[HISS] near-interface Si vacancy in SiO2/Si(110), 4.7 Å on the Si side of interface 1, site bonded to 4 Si atoms (remark: one site in one model; the same calculation in HSE06 missed its lab check): transition level above valence band of Si (0/-1) = 0.94 eV, transition level above valence band of Si (-1/-2) = 1.40 eV
[HISS] nitrogen vacancy near the Si3N4/Si(001) interface, distance to interface 1 = 2.1 Å, in a-Si3N4, Si coordination number 3 (remark: one site in one model; one charge is only metastable; the same calculation in HSE06 missed its lab check): transition level above valence band of Si (0/-1) = 1.70 eV
[TASK] a Si vacancy near the interface of HfO2 on Si(001), 0.3 Å into the Si from interface 1, the upper (001) face of Si against HfO2, at a site bonded to 2 O + 2 Si (remark: one site in one model; a metastable level in HSE06; includes a wider rearrangement of the stack; not converged with the cell's size; the same calculation in HSE06 missed its lab check): transition level above valence band of Si (-1/-2) = 0.69 eV
[HISS] nitrogen vacancy near the Si2N2O/Si(001) interface, distance to interface 2 = 1.7 Å, in a-Si2N2O, Si coordination number 3 (remark: one site in one model; the same calculation in HSE06 missed its lab check): transition level above valence band of Si (0/-1) = 1.34 eV
[HISS] interstitial hydrogen near the interfaces of a HfO2/SiO2 bilayer dielectric on Si(110), 2.3 Å into the amorphous HfO2 from interface 3, the second interface of SiO2 with HfO2, bonded to 1 O at charge +1, bonded to 3 Hf at charge -1 (remark: one site in one model; one charge is only metastable; its depth differs with its charge; the same calculation in HSE06 missed its lab check): transition level above valence band of Si (+1/0) = 3.32 eV, transition level above valence band of Si (+1/-1) = 1.51 eV
[HISS] interstitial H near the Si4O5N2/Si(001) interface, Δz = 0.9 Å into Si from interface 2, 1 N bonded in the +1 state, 1 Si in the -1 state (remark: one site in one model; a metastable level in HSE06; its depth differs with its charge; the same calculation in HSE06 missed its lab check): transition level above valence band of Si (0/-1) = 0.99 eV
[HSE06 hybrid DFT] an O vacancy near the interface of Hf0.5Zr0.5O2/SiO2 on Si(001), 0.4 Å into the amorphous SiO2 from interface 3, the second interface of SiO2 with Hf0.5Zr0.5O2, at a site bonded to 1 Hf + 1 Si + 1 Zr (remark: one site in one model; a metastable level; not converged with the cell's size; this method missed its lab check): transition level above valence band of Si (+2/+1) = 0.87 eV, transition level below conduction band of Si (+2/+1) = 0.26 eV, transition level above valence band of amorphous Hf0.5Zr0.5O2 (+2/+1) = 4.16 eV, transition level below conduction band of amorphous Hf0.5Zr0.5O2 (+2/+1) = 1.15 eV, transition level above valence band of amorphous SiO2 (+2/+1) = 4.72 eV, transition level below conduction band of amorphous SiO2 (+2/+1) = 2.75 eV
[HSE06 hybrid DFT] a Ge vacancy near the interface of pseudomorphic Si0.75Ge0.25 on Si(001), 3.4 Å into the Si0.75Ge0.25 from interface 1, at a site bonded to 2 Ge + 2 Si (remark: one site in one model; includes a wider rearrangement of the stack; this method missed its lab check): transition level above valence band of Si (-1/-2) = 0.92 eV, transition level below conduction band of Si (-1/-2) = 0.21 eV